Computed values

Formula	Method	Remark	Result
a single Ir adatom at a B step (with a triangular microfacet), with In in every second site of its edge, of Ir(111)	transition-state theory on PBEsol with r2SCAN+rVV10's prefactor	the same calculation in r2SCAN+rVV10 missed its lab check on barriers; the adatom is metastable, as it's lower once it enters or rearranges the surface; the added element's arrangement is assumed; the prefactor is assumed, and may be tenfold off	exchange rate per path for step descent at 25 °C 1.7e+06 s⁻¹; exchange rate per path for step descent at 100 °C 2.9e+07 s⁻¹; exchange rate per path for step descent at 250 °C 7.2e+08 s⁻¹; exchange rate per path for step descent at 400 °C 4.3e+09 s⁻¹
a single Ru adatom at a B step (with a triangular microfacet), with Mn in every third site of its edge, of Ru(0001)	transition-state theory on r2SCAN+rVV10 with PBEsol's prefactor	this method missed its lab check on barriers; the program warned about an electronic state; functionals disagree on its spin; the added element's arrangement is assumed; the prefactor is assumed, and may be tenfold off	exchange rate per path for step descent at 25 °C 7.2e+08 s⁻¹; exchange rate per path for step descent at 100 °C 4e+09 s⁻¹; exchange rate per path for step descent at 250 °C 2.8e+10 s⁻¹; exchange rate per path for step descent at 400 °C 8.4e+10 s⁻¹
single Rh adatom at an A-type step on Rh(111) with Mn in every other edge site	transition-state theory on r2SCAN+rVV10 with PBEsol's prefactor	this method missed its lab check on barriers; the adatom is metastable, as it's lower once it enters or rearranges the surface; the added element's arrangement is assumed; the prefactor is assumed, and may be tenfold off	exchange rate per path for step descent at 25 °C 5.5e+10 s⁻¹
single Cu adatom at an Mn-substituted B-type step of Cu(111), with every second edge atom replaced by Mn	transition-state theory on r2SCAN+rVV10 with PBEsol's prefactor	this method missed its lab check on barriers; the added element's arrangement is assumed; the prefactor is assumed, and may be tenfold off	exchange rate per path for step descent at 25 °C 1.7e+10 s⁻¹; exchange rate per path for step descent at 100 °C 4.3e+10 s⁻¹
single Cu adatom at a square-microfacet (A-type) step on the Co(0001) surface	transition-state theory on RPBE	the same calculation in r2SCAN+rVV10 missed its lab check on barriers; the prefactor is assumed, and may be tenfold off	exchange rate per path for step descent at 25 °C 140 s⁻¹; exchange rate per path for step descent at 100 °C 14000 s⁻¹; exchange rate per path for step descent at 250 °C 2.9e+06 s⁻¹; exchange rate per path for step descent at 400 °C 5.5e+07 s⁻¹
single Al adatom at an A-type step on Al(111) with Mn in every other edge site	transition-state theory on PBEsol	the same calculation in r2SCAN+rVV10 missed its lab check on barriers; the added element's arrangement is assumed; only a scale, as the barrier is under 3 kT	exchange rate per path for step descent at 25 °C 2.6e+12 s⁻¹; exchange rate per path for step descent at 100 °C 2.6e+12 s⁻¹; exchange rate per path for step descent at 250 °C 2.6e+12 s⁻¹; exchange rate per path for step descent at 400 °C 2.6e+12 s⁻¹
one adsorbed Mo atom at a step along the close-packed direction of Mo(110) with an alternating Mo–Mg edge	transition-state theory on PBEsol with r2SCAN+rVV10's prefactor	the same calculation in r2SCAN+rVV10 missed its lab check on barriers; the adatom is metastable, as it's lower once it enters or rearranges the surface; the added element's arrangement is assumed; the prefactor is assumed, and may be tenfold off	exchange rate per path for step descent at 25 °C 1600 s⁻¹; exchange rate per path for step descent at 100 °C 110000 s⁻¹; exchange rate per path for step descent at 250 °C 1.3e+07 s⁻¹; exchange rate per path for step descent at 400 °C 1.8e+08 s⁻¹